First-principles data

β-Si3N4 (0001) slab with 6.0 surface NH2 and 6.0 surface NH per square nanometer, etch step (*N)2SiF2 + HF(g) + HF(g) → (*N)SiF3 + *NH + HF(g) (HF breaking the Si-N back bond, with a second HF as the proton's relay; once the site has reacted with 1 HF; the site also has a dative bond to *NH2), periodic surface cell, 1.50 nm² in area by r2SCAN+rVV10 (remark: this method missed its lab check on barriers; a barrierless path may exist; a higher saddle may lie on the way; a lower path may exist; the saddle covers only a later part of the step) => forward activation barrier starting from the adsorbed reactant 1.17 eV, relative energy of the transition state, with the separated reactants as zero -0.54 eV
breaking of the Zr–O bond in the ZrO2 model compound Zr(OH)3-OZr(OH)3 by ethanoic acid under aqueous conditions, with 3 extra explicit water molecules and 1 M etchant, route where the new group first attaches to the metal by LC-ωPBE-D3(BJ)/SMD//B3LYP-D4 (remark: this method missed its lab check; in ωB97M-V/SMD it lies below a neighboring minimum, so is no barrier from that side; includes the metal's uptake of water; the metal may hold too few waters; forms with a further bridge, which can be much lower, were left out) => Gibbs free energy of the second transition state (H transfer) relative to the separated reactants at 25 °C -87.3 kJ/mol